Calculated properties

Compound  Case  Method  Remark  net reaction energy per atom removed [eV]
fluorinated α-Al2O3(0001) with 15.3×10¹⁴ F/cm²  reaction Al* + 3 F* + 3 CH4(g) → Al vacancy + Al(CH3)3(g) + 3 HF(g) at a top Al atom (originally bonded to 3 O and 3 F), surface area of 1.37 nm² per cell  HSE06-D3(BJ)//r2SCAN+rVV10  r2SCAN+rVV10 missed its lab check on which materials etch  10.18
α-AlF3(11-20)  reaction Al* + 3 F* + CH4(g) → Al vacancy + AlF2(CH3)(g) + HF(g) at a top Al atom (originally bonded to 5 F), 1.39 nm² cell  rev-vdW-DF2//r2SCAN+rVV10  r2SCAN+rVV10 missed its lab check on which materials etch  5.19
β-ZrF4(100) with one added ZrF4 unit  reaction Zr* + 4 F* + 4 HCl(g) → ZrCl4(g) + 4 HF(g) at the added Zr atom (originally bonded to 6 F), surface area of 1.54 nm² per cell  r2SCAN+rVV10  this method missed its lab check on which materials etch  2.82